DFT results

tetragonal Si3Tc5 (I4/mcm); linear response in PBEsol; dimensionless e-ph coupling constant: 1.01
rhombohedral ordered Hg0.8Zn0.2Br2 (R-3m); HSE06; computed energy band gap: 2.76 eV
rock-salt NSc(100) surface; r2SCAN; VBM depth below vacuum: 3.69 eV
rhombohedral CoGeNiSbZr2 (R3m); r2SCAN with the gap of HSE06, with independent particles; film k at 365 nm: 2.81; film n at 365 nm: 4.41
hexagonal AlB4Ho (P6/mmm); phonons alone in r2SCAN, at 300 K; r2SCAN electron mean free path at room temperature: 10.6 nm
orthorhombic AlOTi3 (Cmcm); r2SCAN; E_f: -1.39 eV/atom
tetragonal Ba2InNb2O12PbTi2(001) surface (P-4m2); r2SCAN; surface formation energy: 0.80 J/m^2
monoclinic CsF2NbO2 (Pc); r2SCAN (remark: without LO-TO splitting); highest optical phonon frequency at Γ: 889 cm⁻¹
ZnAlGeN3 (I-42d); r2SCAN; magnetization M: 0.00 μB per atom
YAlTeO6 (P312), temperature: 300; HSE06; κL,c (300 K, BTE, HSE06): 10.51 W/m·K
Cd2NiO4 (C2/m), temperature: 600, bands: hse06, carriers: holes, doping: 19; r2SCAN's bands fitted to HSE06's (with spin-orbit coupling); HSE06 band gap of the underlying bands, including spin–orbit coupling: 1.39 eV
hexagonal LiO2Ta (P63/mmc); Boltzmann equation in r2SCAN; fractional contribution of intermode tunnelling to κph at room temperature from the phonon Boltzmann equation in r2SCAN: 0.38 %; lattice thermal conductivity anisotropy κ_max/κ_min at room temperature (r2SCAN): 4.5; minimum over directions of the r2SCAN lattice thermal conductivity (LTC) at room temperature: 8.01 W/m·K; mean relative phonon linewidth at room temperature (r2SCAN): 1.6 %; r2SCAN BTE lattice thermal conductivity at room temperature, averaged over x, y and z: 26.68 W/m·K
cubic CoLiSiZr (F-43m); r2SCAN; magnetization M: 0.00 μB per atom
tetragonal AgAl2KTe4 (I41/acd); r2SCAN; magnetization M: 0.00 μB per atom
orthorhombic Cu3S5Sc2Tl (Cmcm); r2SCAN; bulk elastic modulus: 73 GPa
monoclinic O6SnTi2 (C2/c); r2SCAN; crystallographic density Dx: 5.15 g/cc; formation energy with respect to competing phases: 20 meV per atom; E_coh: 6.12 eV/atom